Simulation summary

| crystal | symmetry | case | theory | remark | result | measured |
|---|---|---|---|---|---|---|
| Ir₂ZnSi | No. 225 | - | r²SCAN | - | heat of formation -0.44 eV/atom | - |
| AgBe2AlTe4 | I-42m | - | r2SCAN+rVV10 | - | cell volume per atom 26.2 Å^3/atom | - |
| Zn₁₅Ni₁₃Mn₂O₃₀(OH)₂ | No. 8 | - | r2SCAN+U | - | G 76 GPa; Young's modulus of elasticity 201 GPa | - |
| V2W4B2C5 | P-6m2 | (20-21) surface | r²SCAN | - | surface formation energy 3.31 J/m2 | - |
| (0 1 0) Nd₂Ir₂O₇ surface | No. 36 | - | r²SCAN | - | surface formation energy 0.74 J/m2 | - |
| BiHgO₂Cl | No. 15 | - | HSE | - | theoretical energy gap 3.05 eV | - |
| hcp Cd | - | no spin | r²SCAN | - | heat of formation 0.00 eV/atom | Cd (α): formation enthalpy -0.14 kcal/mol (298 K, relative to γ-Cd) |
| Ga₅O₇ | No. 7 | - | HSE | - | theoretical energy gap 3.73 eV | - |
| Si₅O₄N₄ | No. 26 | - | r²SCAN | - | compression modulus 154 GPa | - |
| Ta4W18SbP | P4mm | - | GGA-PBEsol | - | cell volume per atom 16.1 Å^3/atom | - |
| CaMgSnS₄ | No. 26 | - | r2SCAN+rVV10 | - | cell volume per atom 20.5 Å^3/atom | - |
| Rb2ZnZrSeS3 | Cm | - | r²SCAN | - | compression modulus 42 GPa | - |
| MgScSi2Te6 | R3 | (0001) surface | r2SCAN+rVV10 | - | surface formation energy 0.17 J/m2 | - |
| WOs₃ | No. 194 | - | r²SCAN | - | crystal density 21.68 g/cm³; energy relative to competing phases -4 meV/atom; cohesive energy of the solid 8.13 eV/atom; density of states at the Fermi level 0.79 per eV per atom | - |
| (1 3 0) Zr₄N₅H surface | No. 79 | - | r²SCAN | on (130), with the saddle 0.53 eV below the gas | dissociative adsorption barrier of gas-phase NH₃ (r2SCAN) 0.00 eV | - |
| LuIn3O6 | R32 | - | r²SCAN | - | compression modulus 173 GPa | - |
| Hf₄Zr₇TaN₁₂ | No. 12 | - | r²SCAN | - | compression modulus 276 GPa | - |
| Sc₄Hf₃Zr₂C₆N₂HF | No. 166 | - | r²SCAN | - | heat of formation -1.44 eV/atom | - |
| Ag8CdAl6TcF32 | P-1 | (02-1) surface | r²SCAN | - | surface formation energy 0.50 J/m2 | - |
| LiMg2Ni | Fm-3m | (111) surface, no spin | r²SCAN | - | work function 3.11 eV | - |
| Al12Ge | R-3 | - | r²SCAN | - | crystal density 3.15 g/cm³; energy relative to competing phases 47 meV/atom; cohesive energy of the solid 3.57 eV/atom; density of states at the Fermi level 0.37 per eV per atom | - |
| rock-salt HfN | Fm-3m | no spin | r²SCAN | - | heat of formation -1.88 eV/atom | HfN (Fm-3m): formation enthalpy -374 kJ/mol (298 K) |
| Ac₂MgGeO₆ | No. 148 | Ru in an interstitial position (Ruᵢ) | r2SCAN, against HSE06's band edges | - | EC − ED 2.56 eV; depth of the deepest CTL from the closest band edge 2.56 eV | - |
| ordered Ba₀.₅Ca₀.₅Au₂O₄ | No. 82 | - | the study of doping limits (r2SCAN, against HSE06's band edges) | - | p-type dopability limit above the valence band edge -0.76 eV; n-type pinning energy below the CBM 0.15 eV | - |